With DFT (PBEsol), we obtain for Mo_In in thortveitite-type indium disilicate (1 out of 6) a substitution energy of 1.31 eV.
With SevenNet-l3i5 (machine-learned potential), we obtain for Sn_Sb in double perovskite Ca2ScSbO6 (1 out of 4) a substitution energy of 0.88 eV.
Calculations on Ti_Sc (next to 4 Ni, 1 Pd and 3 Zn) in Sc4PdNi2Zn [R-3m, No. 166] (1 out of 16) with r2SCAN+rVV10 (remark: doubtful: it includes the strain energy of another functional's geometry) yield a substitution energy of 0.42 eV.
Calculations on Cr_Mn in MnPtPd2 [P4/mmm, No. 123] (1 out of 8) with DFT (PBEsol) yield a substitution energy of 0.49 eV.
Calculations on Pb_Hg in Cd2HgTe3 [Cc, No. 9] (1 out of 6) with HSE06 hybrid DFT yield a substitution energy of 0.36 eV.
With DFT (PBEsol), we obtain for Zn_In (site 2 of 4) in ordered BaIn2.5Ga1.5 [C222, No. 21] (1 out of 15) a substitution energy of 0.15 eV.
With r2SCAN meta-GGA, we obtain for Se_O in scheelite-type calcium molybdate [I41/a, No. 88] (1 out of 16) a substitution energy of 4.56 eV.
With PET-OMat-S (machine-learned potential), we obtain for P_Te in Hf3Te [P1, No. 1] (1 out of 8) a substitution energy of -1.68 eV.
With r2SCAN+D3(BJ), we obtain for As_Se (site 3 of 5) in HfZr2SSe5 [P3m1, No. 156] (1 out of 20) (remark: doubtful) a substitution energy of 2.29 eV.
With DFT (PBEsol), we obtain for S substituting for F (next to 1 V) in Cs2VF4 [I4/mmm] (1 in 20) (remark: not the ground state) a substitution energy of 2.96 eV.
With DFT (PBEsol), we obtain for Li_Fe (site 1 of 2) in orthorhombic iron disilicide (1 out of 8) a substitution energy of 3.44 eV.
Calculations on Sn substituting for Al in Ti3Ir2NiAl3 [P-62m] (1 in 9) with HSE06 hybrid DFT yield a substitution energy of 0.72 eV.
With DFT (PBEsol), we obtain for Te_B in yttrium hexaboride (YB6) [Pm-3m, No. 221] (1 out of 24) a substitution energy of 6.37 eV.
With r2SCAN meta-GGA, we obtain for Ag_Ni in Ti2Ni2Al [P4/mbm, No. 127] (1 out of 12) a substitution energy of 1.48 eV.
With r2SCAN+D3(BJ)-ATM+SOC, we obtain for As substituting for Sb in CdInSbTe [R3m] (1 in 7) (remark: doubtful: it includes the strain energy of another functional's geometry) a substitution energy of -0.21 eV.
Calculations on Be substituting for Si in beta-MoSi2 [P6222] (1 in 18) with HSE06 hybrid DFT (remark: doubtful: it includes the strain energy of another functional's geometry) yield a substitution energy of 0.13 eV.